- calcium nickel antimonide CaNiSb (Pnma): r²SCAN mean interband ε2 from 800 to 2500 nm 13
- intermetallic Hf<sub>2</sub>PdPt<sub>3</sub> (P4mm): r²SCAN mean interband ε2 from 800 to 2500 nm 21
- lanthanum platinum sulfide La<sub>2</sub>PtS (R-3m): r2SCAN+rVV10 mean interband ε2 from 800 to 2500 nm 21
- hafnium tantalum selenide HfTaSe<sub>4</sub> (C2/m): r2SCAN+rVV10 mean interband ε2 from 800 to 2500 nm 4.3
- ZrRhPtIn (I-4m2): r²SCAN mean interband ε2 from 800 to 2500 nm 29
- nickel aluminum silicide NiAl<sub>6</sub>Si<sub>2</sub> (P-62m): r²SCAN mean interband ε2 from 800 to 2500 nm 50
- Sc3IrGaAl2Ge2 (Amm2): r²SCAN mean interband ε2 from 800 to 2500 nm 13
- strontium silver telluride SrAg<sub>5</sub>Te<sub>4</sub> (Immm): r2SCAN+rVV10 mean interband ε2 from 800 to 2500 nm 6.2
- lutetium nickel silicide LuNiSi<sub>2</sub> (Cmcm): r²SCAN mean interband ε2 from 800 to 2500 nm 23
- Mn4AuGaC2 (P-6m2): r²SCAN mean interband ε2 from 800 to 2500 nm 49
- La6RhSe3S2 (C2/m): r2SCAN+rVV10 mean interband ε2 from 800 to 2500 nm 22
- scandium zirconium nitride ScZr<sub>5</sub>N<sub>4</sub> (C2/m): r²SCAN mean interband ε2 from 800 to 2500 nm 27
- calcium silver germanide CaAg<sub>3</sub>Ge<sub>2</sub> (Immm): r²SCAN mean interband ε2 from 800 to 2500 nm 26
- barium silver germanide Ba<sub>3</sub>Ag<sub>2</sub>Ge<sub>2</sub> (C2/m): r²SCAN mean interband ε2 from 800 to 2500 nm 15
- lanthanum nickel antimonide LaNiSb (P-6m2): r²SCAN mean interband ε2 from 800 to 2500 nm 18
- intermetallic Ta<sub>3</sub>Ni<sub>2</sub>Pt<sub>3</sub> (Immm): r²SCAN mean interband ε2 from 800 to 2500 nm 42